orthorhombic ordered Mg₂.₅Zn₀.₅Ag (Pbam), neutral zinc vacancy, 32-site supercell / r2SCAN+rVV10 / density of states within about 0.4 eV of the Fermi level 0.289 states/eV per atom
CaZrNi2Sb2 (R3m) / DFT (r2SCAN) / formation energy -0.81 eV per atom